Computed values

Ba3MnRhO6 (C2/c) | PBE+U | net magnetic moment 0.0 μB/atom